Computed values

[rVV10] NbSe2IBr (space group P-1), sheet, 4 layers: ionization potential (IP) = 5.19 eV
[HISS] Al2BP3, slab model of the (100) surface, thickness t ≈ 7 Å (ordered-cell indices): ionization potential (IP) = 6.39 eV
[rVV10] lead iodide (space group P3m1), free-standing 2D crystal, 3 layers thick: ionization potential (IP) = 6.27 eV
[hybrid DFT (HSE06)] GeI2 (space group P-3m1), sheet, 1 layer: ionization potential (IP) = 6.34 eV
[TASK] YSiTe3, sheet: ionization potential (IP) = 6.07 eV
[DFT (LDA)] AuSnInSe3 (space group Cmcm), (010) surface, 13.9 Å film: ionization potential (IP) = 5.02 eV
[TASK] B2PAs (space group I-42d), (110)-oriented surface, slab thickness = 9.8 Å: ionization potential (IP) = 5.43 eV
[HSEsol] fluorite-type radium fluoride, (110)-oriented surface, slab thickness = 4.5 Å: ionization potential (IP) = 7.98 eV
[DFT (LDA)] Ag2AlBO4 (space group I-4), (100)-oriented surface, slab thickness = 9.6 Å: ionization potential (IP) = 5.77 eV
[DFT (r2SCAN)] Rb3LaCl6 (space group C2/m), (010)-oriented surface, slab thickness = 8.0 Å: ionization potential (IP) = 6.98 eV
[MS0] Cs2SrZn2Se4 (space group C2/m), (010)-oriented surface, slab thickness = 8.4 Å: ionization potential (IP) = 4.25 eV
[WC] Ga2GeTe (space group I-42d), (110)-oriented surface, slab thickness = 4.2 Å: ionization potential (IP) = 4.98 eV